Calculated properties

When the etch step (*Ge)2(*SiCl)SiCl + HCl(g) → (*Ge)(*SiCl)SiCl2 + *GeH (HCl breaking the Si-Ge back bond; Ge in place of two of the site's Si neighbours) on Cl-terminated Si(100)-(2×1) (one Cl per dimer atom) (in-plane cell area of 1.18 nm²) is calculated with r2SCAN+rVV10, the outward dipole moment of the cell at the TS relative to the unreacted surface is -0.06 e Å, the Hirshfeld charge on the reacting Ge atom at the transition state is 0.05 e, the Hirshfeld charge on the reacting Si atom at the transition state is 0.16 e, the Hirshfeld charge on the reacting Cl atom at the transition state is -0.15 e, the Hirshfeld charge on the reacting H atom at the transition state is -0.04 e and the change in outward dipole moment per cell from the initial surface to the adsorbed products is -0.02 e Å.

When the etch step (*O)3SiF + H2S(g) → (*O)2SiF(SH) + *OH (H2S breaking the Si-O back bond) on α-cristobalite SiO2(101) with 4.9 single silanols per nm² (1.63 nm² cell) is calculated with r2SCAN+rVV10, the change in outward dipole moment per cell from the initial surface to the adsorbed products is 0.11 e Å.

When the etch step (*N)3Si(NH2) + HF(g) + H2O(g) → (*N)3SiF + H2O(g) + NH3(g) (HF replacing NH2, with H2O as the proton's relay) on β-Si3N4(10-10) with 4.5 NH2 and 4.5 NH per nm² (1.32 nm² cell) is calculated with r2SCAN+rVV10, the Δμ per cell along the outward normal (final minus initial surface, any gaseous product removed) is -0.09 e Å.

We ran r2SCAN+rVV10 on the etch step SF4(g) → F (on 1 Ge) + SF3 (on 1 Ge) (SF4 breaking its S-F bond) on p(2×2) buckled-dimer reconstruction of clean Ge(100) (in-plane cell area of 1.28 nm²) and found that its change in outward dipole moment per cell from the initial surface to the adsorbed products is -0.40 e Å.

When a neutral Ge atom on Si's site in clean Si(001)-2×1, calculated in a cell of four dimers (simulation cell of area 1.18 nm²) is calculated with r2SCAN+rVV10, the change in the cell's outward dipole (with Ge in the top atomic layer, from the slab with Ge in the ninth atomic layer) is 0.02 e Å, the change in the cell's outward dipole (with Ge in the second atomic layer, from the slab with Ge in the ninth atomic layer) is 0.01 e Å, the change in the cell's outward dipole (with Ge in the third atomic layer (between the dimer rows), from the slab with Ge in the ninth atomic layer) is 0.01 e Å, the change in the cell's outward dipole (with Ge in the third atomic layer (under a dimer row), from the slab with Ge in the ninth atomic layer) is -0.02 e Å, the change in the cell's outward dipole (with Ge in the fourth atomic layer (between the dimer rows), from the slab with Ge in the ninth atomic layer) is 0.01 e Å and the change in the cell's outward dipole (with Ge in the fourth atomic layer (under a dimer row), from the slab with Ge in the ninth atomic layer) is 0.00 e Å.